Crystal, System, Theory, Remark, Result
amorphous InGaZnO_x (In/Ga/Zn molar ratio 1/2/1), "O atom (bonded to 1 In, 1 Ga and 2 Zn at 1.93 to 2.29 Å), no defects, quench #2", LAK on r²SCAN geometries, "such values missed their lab check; a learned potential made the glass; the sign means little, as η is near 1", electric quadrupole coupling constant C_Q of the O-17 nucleus -2.10 MHz
amorphous InGaZnO_x (In/Ga/Zn molar ratio 1/3/6), "O atom (bonded to 1 Ga and 3 Zn; 3.42 Å from the defect) at an O vacancy holding two H (charge 0; as two H on metals; the missing O was bonded to 1 Ga and 3 Zn; nearest metals Ga at 1.9 Å, Zn at 2.0 Å, Zn at 2.0 Å, Zn at 2.3 Å and Ga at 3.4 Å)", HSE06 on r²SCAN geometries, such values missed their lab check; a learned potential made the glass, electric quadrupole coupling constant C_Q of the O-17 nucleus 2.47 MHz
low-density a-InGaZnO4 model with ρ = 5.24 g·cm⁻³, "O atom (bonded to 1 In, 1 Ga and 1 Zn; 3.29 Å from the defect) at an O vacancy holding one H (charge -1; as H on metal; the missing O was bonded to 1 Ga and 2 Zn; nearest metals Zn at 1.6 Å, Ga at 1.7 Å, Zn at 2.1 Å, Zn at 2.8 Å and Zn at 3.7 Å)", HSE06 on r²SCAN geometries, "such values missed their lab check; a learned potential made the glass; it may ionize in a larger cell; metals trap two of the electrons, and in HSE06 such forms are almost never as stable as charge +1", electric quadrupole coupling constant C_Q of the O-17 nucleus 4.57 MHz
amorphous In-Ga oxide (In:Ga = 1:2), "O atom (neighbours Ga at 1.81 Å (which has 4 O), Ga at 1.91 Å (4 O), In at 2.14 Å (5 O); 2.56 Å from the defect) at an O vacancy holding one H (charge +1; as H on metal; the missing O was bonded to 1 In and 2 Ga; nearest metals Ga at 1.9 Å, Ga at 2.0 Å, In at 2.3 Å, In at 3.3 Å and Ga at 3.5 Å)", LAK on r²SCAN geometries, such values missed their lab check; a learned potential made the glass, electric quadrupole coupling constant C_Q of the O-17 nucleus 6.01 MHz; quadrupole asymmetry parameter η 0.41